Simulation summary

tetragonal Zr$_{4}$PtAl (space group I422, no. 97) was studied in r2SCAN, where its width of the hyperbolic frequency range equals 0.00 eV and its mean interband ε″ (800–2500 nm) equals 63.
monoclinic Sc$_{4}$Sb$_{2}$PSe (space group P2/m, no. 10) was studied in r2SCAN, where its interband contribution to ε$_{2}$ at 0.5 eV equals 4.5, its interband contribution to ε$_{2}$ at 0.75 eV equals 7.8, its interband contribution to ε$_{2}$ at 1 eV equals 9.2, its interband contribution to ε$_{2}$ at 1.25 eV equals 11, its interband contribution to ε$_{2}$ at 1.5 eV equals 11 and its interband contribution to ε$_{2}$ at 2 eV equals 10.
monoclinic Sn$_{2}$TeSe$_{6}$ (space group C2/m, no. 12) was studied in r2SCAN+rVV10, where its electron band mass equals 0.36 m₀.
Within HSE06, triclinic BaIrO$_{4}$ (space group P$\bar{1}$, no. 2) is found to have a magnitude of the largest Ir magnetic moment within atomic spheres of 0.35 μB and a magnitude of the largest O magnetic moment within atomic spheres of 0.18 μB.
Within r2SCAN+U+rVV10, monoclinic KWCl$_{6}$ (space group C2/c, no. 15) is found to have a W-site μ$_{spin}$ magnitude (incl. SOC) of 0.61 μB.
Within r2SCAN+rVV10, orthorhombic C$_{16}$H$_{14}$O$_{6}$ (space group Pba2, no. 32) is found to have a hole effective mass along [010] of 9.2 m₀, a m$_{h}$* along a of 14 m₀ and a hole effective mass along c of 14 m₀.
Within r2SCAN, Sr4Al6O12Te (space group I-43m) is found to have an electron occupation of the 5p subshell per tellurium atom of 5.3 and an occupied Te 5p band center relative to the valence band maximum of -0.09 eV.
Within r2SCAN, cubic CoMnTe (space group F$\bar{4}$3m, no. 216) is found to have a volume-normalised absorption cross-section of a small spherical particle in water over 400–700 nm of 10 μm²/μm³ and a volume-normalised absorption cross-section of a small spherical particle in water over 700–1350 nm of 5.7 μm²/μm³.
rhombohedral MgIn$_{8}$Ga$_{6}$ (space group R$\bar{3}$, no. 148) was studied in r2SCAN, where its indium 5s density of states at the Fermi energy per eV per indium atom equals 0.065, its indium 5p density of states at the Fermi energy per eV per indium atom equals 0.29, its gallium 4s density of states at the Fermi energy per eV per gallium atom equals 0.061 and its gallium 4p density of states at the Fermi energy per eV per gallium atom equals 0.46.
Within r2SCAN+U+rVV10, monoclinic MoI$_{3}$ (space group P2$_{1}$/m, no. 11) is found to have an energy above hull (E$_{hull}$) of 375 meV per atom, a density ρ of 5.26 g/cm^3 and a ΔE$_{f}$ with SOC of -0.105 eV/atom. Experimentally, MoI3 (phase not stated) has a formation enthalpy of -0.293 eV/atom.
Within r2SCAN shifted to the HSE06 gap, orthorhombic BaHo$_{2}$ZnO$_{5}$ (space group Pnma, no. 62) is found to have a refractive index n (λ → ∞) of 1.98, an electronic part of the relative permittivity (ε$_{el}$) of 3.93, an index of refraction n for 589 nm light of 2.02, an optical anisotropy Δn in the long-wavelength limit of 0.016, an optical anisotropy Δn (589 nm) of 0.018 and an Abbe number V$_{d}$ of 43.
Within HSE06, rhombohedral La$_{2}$MgZrO$_{6}$ (space group R$\bar{3}$, no. 148) is found to have a theoretical minimum direct energy gap of 6.08 eV and a theoretical band-gap energy (incl. SOC) of 6.05 eV.
monoclinic Na$_{3}$Ca$_{2}$PaTe$_{6}$ (space group C2/m, no. 12) was studied in r2SCAN+rVV10, where its VB1–VB2 splitting equals 0.00 eV.
Within r2SCAN, hexagonal CaZrB$_{4}$ (space group P6/mmm, no. 191) is found to have a worst-axis resistivity scaling figure of merit ρ$_{0}$ × λ of 20.3 ×10⁻¹⁶ Ω m².
Within r2SCAN+rVV10, monoclinic Bi$_{2}$O$_{2}$(C$_{4}$O$_{4}$) (space group C2/m, no. 12) is found to have a hole effective mass along [010] of 0.46 m₀, an effective hole mass along a direction tilted 33° from the normal to the a–b plane of 0.57 m₀ and a m$_{h}$ at 33° to [100] of 5.6 m₀.
monoclinic Mg$_{4}$Mo$_{2}$O$_{9}$ (space group C2/c, no. 15) was studied in r2SCAN+U, where its main component V$_{zz}$ of the EFG tensor at Mo equals 10.4 ×10²¹ V/m², its EFG asymmetry parameter η at the Mo site equals 0.31, its size of the Mo NMR quadrupolar coupling C$_{Q}$ equals 5.55 MHz and its highest pure quadrupole resonance frequency of molybdenum equals 1.63 MHz.